{"formula": "Li2CuSiO4", "sg": "I-42m", "xc": "r²SCAN", "net magnetization [Bohr magnetons per atom]": 0.00}
{"formula": "NaSmO2", "sg": "C2/c, No. 15", "xc": "HSE06", "remark": "4f levels left out", "computed min. direct gap [eV]": 5.40}
{"formula": "CaP4O11", "sg": "P21/c, No. 14", "xc": "r²SCAN+rVV10", "net magnetization [Bohr magnetons per atom]": 0.00}
{"formula": "Ra3AsAtI2", "sg": "Pmmm, No. 47", "xc": "r²SCAN", "crystal density [g/cm3]": 5.53}
{"formula": "Sc2Al4O9", "sg": "P-3c1, No. 165", "xc": "r²SCAN", "formation energy per atom [eV per atom]": -3.42}
{"formula": "RbCuSc2Se4", "sg": "Cmcm, No. 63", "xc": "r²SCAN+rVV10", "remark": "the crystal is unstable", "ΔE for loss of solid elemental Se [eV per Se atom]": 0.11}
{"formula": "Ce5AsTe2F8", "sg": "R3m, No. 160", "xc": "r²SCAN+U", "atomic volume [A^3/atom]": 19.1}
{"formula": "NbBeAlH8", "sg": "P-42m, No. 111", "xc": "HSE06", "computed energy band gap [eV]": 0.00}